Simulation summary

formula; case; functional; remark; result
amorphous InGaZnO₄ cooled from the melt at 3 K/ps; O atom (bonded to 2 In and 2 Zn at 2.00 to 2.25 Å), defect-free, quenched sample 5; HSE06 on r2SCAN geometries; "such values missed their lab check; a learned potential made the glass"; C_Q(¹⁷O) 2.65 MHz
amorphous Ga2O3; "O atom (neighbours Ga at 1.76 Å (which has 4 O), Ga at 1.81 Å (4 O); 2.56 Å from the defect) at an O vacancy holding one H (charge -1; as H on metal; the missing O was bonded to 3 Ga; nearest metals Ga at 1.5 Å, Ga at 1.7 Å, Ga at 2.2 Å, Ga at 2.9 Å and Ga at 3.4 Å)"; LAK on r2SCAN geometries; "such values missed their lab check; a learned potential made the glass; metals trap two of the electrons, and in HSE06 such forms are almost never as stable as charge +1; includes a lasting rearrangement of the glass"; "C_Q(¹⁷O) -5.09 MHz; quadrupolar asymmetry parameter η_Q 0.72"
amorphous In-Ga-Zn-O (In:Ga:Zn = 1:3:2); "O atom (bonded to 2 Ga and 2 Zn; to 2 Ga and 1 Zn without the defect; 2.68 Å from the defect) at interstitial H (charge -1; as a hydroxyl; nearest metals Ga at 2.4 Å, Ga at 2.5 Å, Zn at 2.6 Å, Zn at 2.7 Å and In at 2.8 Å)"; HSE06 on r2SCAN geometries; "such values missed their lab check; a learned potential made the glass; metals trap two of the electrons, and in HSE06 such forms are almost never as stable as charge +1"; C_Q(¹⁷O) -3.12 MHz
amorphous In-Ga-Zn-O (In:Ga:Zn = 5:1:3); "O atom (bonded to 1 In, 1 Ga and 2 Zn; 3.87 Å from the defect) at an O vacancy holding one H (charge -1; as H on metal; the missing O was bonded to 3 In and 1 Zn; nearest metals In at 1.7 Å, Zn at 2.1 Å, In at 2.5 Å, In at 2.6 Å and In at 3.4 Å)"; LAK on r2SCAN geometries; "such values missed their lab check; a learned potential made the glass; it may ionize in a larger cell; metals trap two of the electrons, and in HSE06 such forms are almost never as stable as charge +1; the sign means little, as η is near 1"; C_Q(¹⁷O) -2.46 MHz
amorphous indium gallium oxide with an atomic In:Ga ratio of 3:1; "O atom (bonded to 3 In and 1 Ga; 3.87 Å from the defect) at interstitial H (charge -1; as a hydroxyl; nearest metals In at 2.5 Å, In at 2.7 Å, In at 2.7 Å, In at 2.7 Å and In at 2.8 Å)"; LAK on r2SCAN geometries; "such values missed their lab check; a learned potential made the glass; it may ionize in a larger cell; metals trap two of the electrons, and in HSE06 such forms are almost never as stable as charge +1"; C_Q(¹⁷O) -1.54 MHz
non-crystalline In₂O₃; "O atom (bonded to 4 In; 3.98 Å from the defect) (the higher in coupling of 2 such) at an O vacancy holding one H (charge +1; as H on metal; the missing O was bonded to 3 In; nearest metals In at 2.3 Å, In at 2.7 Å, In at 2.8 Å, In at 2.8 Å and In at 3.6 Å)"; DFT-r2SCAN; "such values missed their lab check; a learned potential made the glass"; "C_Q(¹⁷O) 1.83 MHz; quadrupolar asymmetry parameter η_Q 0.38"
amorphous In-Ga-Zn-O (In:Ga:Zn = 2:2:1); "O atom (bonded to 1 In, 2 Ga and 1 Zn; 3.44 Å from the defect) at interstitial H (charge +1; as a hydroxyl; nearest metals Zn at 2.4 Å, In at 2.4 Å, Zn at 2.6 Å, Ga at 2.7 Å and Zn at 2.9 Å)"; LAK on r2SCAN geometries; "such values missed their lab check; a learned potential made the glass"; C_Q(¹⁷O) -2.42 MHz
amorphous In-Ga-Zn oxide (In:Ga:Zn = 1:3:6); "O atom (bonded to 1 In and 3 Zn; 2.87 Å from the defect) at an O vacancy (charge 0; the missing O was bonded to 1 In and 2 Zn; nearest metals Zn at 1.6 Å, Zn at 1.7 Å, In at 1.9 Å, Zn at 3.0 Å and Zn at 3.0 Å)"; LAK on r2SCAN geometries; "such values missed their lab check; a learned potential made the glass"; C_Q(¹⁷O) -2.78 MHz
amorphous In-Ga-Zn-O (In:Ga:Zn = 3:2:1); O atom (bonded to 2 In, 1 Ga and 1 Zn at 1.97 to 2.20 Å), defect-free, quenched sample 2; DFT-r2SCAN; "such values missed their lab check; a learned potential made the glass; the sign means little, as η is near 1"; "C_Q(¹⁷O) 1.69 MHz; quadrupolar asymmetry parameter η_Q 0.98"
amorphous In-Ga-Zn-O (In:Ga:Zn = 5:1:6); O atom (bonded to 2 In and 1 Zn at 1.92 to 2.10 Å), defect-free, quenched sample 2; LAK on r2SCAN geometries; "such values missed their lab check; a learned potential made the glass; the sign means little, as η is near 1"; C_Q(¹⁷O) -3.84 MHz
amorphous In-Ga-Zn oxide (In:Ga:Zn = 10:1:1); "O atom (bonded to 3 In and 1 Ga; 3.72 Å from the defect) at interstitial H (charge -1; as a hydroxyl; nearest metals In at 2.6 Å, Ga at 2.6 Å, Ga at 2.8 Å, In at 2.8 Å and In at 3.1 Å)"; DFT-r2SCAN; "such values missed their lab check; a learned potential made the glass; it may ionize in a larger cell; metals trap two of the electrons, and in HSE06 such forms are almost never as stable as charge +1; includes a lasting rearrangement of the glass"; "C_Q(¹⁷O) 2.22 MHz; quadrupolar asymmetry parameter η_Q 0.22"
amorphous In-Ga-Zn-O (In:Ga:Zn = 3:1:1); O atom (bonded to 3 In and 1 Ga at 1.84 to 2.35 Å), defect-free, quenched sample 2; DFT-r2SCAN; "such values missed their lab check; a learned potential made the glass; the sign means little, as η is near 1"; "C_Q(¹⁷O) 1.66 MHz; quadrupolar asymmetry parameter η_Q 0.90"